Simulation summary

According to r2SCAN+rVV10, Hf-substituted perovskite SrTiO3 (1 Hf on Ti sites per 4 formula units) ((110)-oriented film, in-plane lattice parameters fixed to those of SrRuO3, space group P1) (remark: not checked against measurements; for one orientation of the dopants) has a relative contribution of O orbitals to the VB edge of 0.97, a Ti contribution to the conduction band minimum of 0.92 and an O contribution to the conduction band minimum of 0.06. At the r2SCAN+rVV10 level, anatase-phase TiO2 in which 1 Sc and 1 Ta replace Ti atoms in a cell of 8 formula units (energetically most favorable arrangement found, stress-free cell (P-42m)) (remark: not checked against measurements) shows a relative contribution of O orbitals to the VB edge of 0.97 and a Ti contribution to the conduction band minimum of 0.98. At the r2SCAN+rVV10 level, Sc-substituted rutile TiO2 (8-f.u. supercell, 2 Sc_Ti, 1 oxygen vacancy) (lowest arrangement found, (110) film clamped to the lattice of RuO2, space group Imm2) (remark: not checked against measurements; for one orientation of the dopants) shows a relative contribution of O orbitals to the VB edge of 0.98, a Ti contribution to the conduction band minimum of 0.87 and an O contribution to the conduction band minimum of 0.09. According to r2SCAN+rVV10, perovskite-type CaTiO3 with 2 Nb on the Ti sublattice and 1 vacancy on the Ca sublattice per 8 formula units (lowest-energy configuration found, zero stress, space group P1) (remark: not checked against measurements) has a relative contribution of O orbitals to the VB edge of 0.96, a Ti contribution to the conduction band minimum of 0.75, a Nb contribution to the conduction band minimum of 0.17 and an O contribution to the conduction band minimum of 0.06. At the r2SCAN+rVV10 level, TiO2 in its anatase form (biaxially strained (101) film, ε = +3%, space group C2/m) (remark: not checked against measurements) shows a relative contribution of O orbitals to the VB edge of 0.97 and a Ti contribution to the conduction band minimum of 0.98. According to r2SCAN+rVV10, rutile-phase TiO2 containing 1 Ga and 1 P in place of Ti atoms per 8 formula units (most stable of the configurations tested, unstressed, monoclinic Cm) (remark: not checked against measurements; functionals give different space groups) has a relative contribution of O orbitals to the VB edge of 0.97, a Ti contribution to the conduction band minimum of 0.90 and an O contribution to the conduction band minimum of 0.09. At the r2SCAN+rVV10 level, a (001) superlattice of rutile TiO2 and SnO2 (7 and 1 cation planes in turn, stress-free, space group Pmna) (remark: not checked against measurements) shows a relative contribution of O orbitals to the VB edge of 0.98, a Ti contribution to the conduction band minimum of 0.93 and an O contribution to the conduction band minimum of 0.05. According to r2SCAN+rVV10, perovskite-phase SrTiO3 with Y occupying 2 of the Sr sites and Al occupying 2 of the Ti sites in 8 formula units (space group P1, single quasi-random configuration, relaxed stress-free cell) (remark: not checked against measurements) has a relative contribution of O orbitals to the VB edge of 0.96, a Ti contribution to the conduction band minimum of 0.92 and an O contribution to the conduction band minimum of 0.06. According to r2SCAN+rVV10, perovskite-phase CaTiO3 with La occupying 1 of the Ca sites and N occupying 1 of the O sites in 8 formula units (lowest-energy configuration found, zero stress, space group P1) (remark: not checked against measurements) has a relative contribution of O orbitals to the VB edge of 0.48, a relative contribution of N orbitals to the VB edge of 0.37, a relative contribution of Ti orbitals to the VB edge of 0.12, a Ti contribution to the conduction band minimum of 0.93 and an O contribution to the conduction band minimum of 0.05.